Calculated properties

At the a learned potential, on a structure that the potential relaxed and DFT didn't level, orthorhombic Ti10TaPt2B18 (Cmmm) shows a MLIP-relaxed volume (no DFT relaxation) of 9.41 Å3/atom, a formation energy from a machine-learning potential on its own relaxed structure without DFT relaxation of -0.985 eV atom⁻¹ and a MLIP energy above competing phases (MLIP-relaxed structure, no DFT relaxation) of 41 meV per atom.
At the DFT-r2SCAN level, rhombohedral Ir2Si3S3 (R-3) shows a volumetric mass density of 6.88 g/cc, a formation energy with respect to competing phases of 2 meV per atom and an atomization energy per atom of 5.37 eV atom⁻¹.
According to r²SCANh, tetragonal Cd2GeTe4 (I-4) has a calculated band gap Eg of 1.42 eV.
According to DFT-r2SCAN, a (20-1) slab of monoclinic La3Pd4Zn7 (C2/m) has a work function Φ of 3.59 eV.
At the DFT-r2SCAN level, NaCa5Nb6O19 (C2) (remark: with most of the surface rearranged) shows an elongation ratio of the Wulff shape of 1.01, a degree of flatness of the equilibrium particle shape of 2.28, a largest {hkl} Wulff area fraction of 54 %, an area-averaged γ of the equilibrium crystal shape (ECS) of 0.80 J m⁻², an E_f of a 5 nm nanoparticle of -2.959 eV atom⁻¹ and a sphericity of the Wulff shape of 0.79.
According to DFT-r2SCAN, orthorhombic CoGaAl (Pnma) has an average volume per atom of 14.7 Å3/atom.
According to DFT-r2SCAN, tetragonal FeCo2Ni2 (P4/mmm) has a net spin moment of 1.58 Bohr magnetons per atom.
According to DFT-r2SCAN, cubic HfFeSb (F-43m) has a bulk elastic modulus of 127 GPa.
At the r²SCAN+rVV10 level, monoclinic Ir3OsSb3Te2S3 (P21) shows a net spin moment of 0.00 Bohr magnetons per atom.
At the DFT-HSE06 level, Cd3(BO3)2 (Pnnm) shows a net spin moment of 0.00 Bohr magnetons per atom.
According to r²SCAN+rVV10, tetragonal TiSn6O8 (I-4) has a bulk elastic modulus of 26 GPa.
According to DFT-r2SCAN, V_O× in rhombohedral Al3RuO6 (R3) (O-rich chemical potentials) has a defect formation energy of 5.44 eV.
According to r²SCAN+U, V_Mo× in monoclinic Y2WMoO6 (P21/c) (Mo-rich chemical potentials) has a defect formation energy of 0.41 eV.
According to r²SCAN+rVV10, tetragonal CeTh3C4 (P4/mmm) has a volumetric mass density of 9.83 g/cc, a formation energy with respect to competing phases of 40 meV per atom, an atomization energy per atom of 7.15 eV atom⁻¹ and an electronic density of states at the Fermi level N(EF) of 0.50 per eV per atom.
According to HSE06 with spin-orbit coupling where it matters, over all directions, trigonal SrSi4O9 (P321) has an effective mass of electrons of 0.53 mₑ.
At the DFT-r2SCAN level, Ni4Sn3 (Pm) shows a heat of formation of -0.21 eV atom⁻¹.
At the r²SCAN+D4 level, Bi2Sb2Te3 (R-3m) shows a bulk elastic modulus of 31 GPa.
According to DFT-r2SCAN, triclinic Sr16AcBi8Sc7O48 (P-1) has an average volume per atom of 14.2 Å3/atom.
At the DFT-r2SCAN level, tetragonal YHf3Sb2 (P4/nmm) shows an average volume per atom of 23.6 Å3/atom.
At the DFT-HSE06 level, cubic BaAgAsS3 (P213) shows a calculated direct band gap of 3.64 eV.
According to DFT-r2SCAN, cubic Zn4TeO7 (F-43m) has a net spin moment of 0.00 Bohr magnetons per atom.
According to DFT-r2SCAN, ilmenite MgSnO3 has an optical dielectric constant calculated with r2SCAN of 3.57.
At the DFT-HSE06 level, Mg2Sc2Sn2O9 (P3c1) shows a net spin moment of 0.00 Bohr magnetons per atom.
According to DFT-r2SCAN, a (011) slab of orthorhombic Hf3Ni4Si4 (Immm) (spin polarisation off) has a work function Φ of 4.08 eV.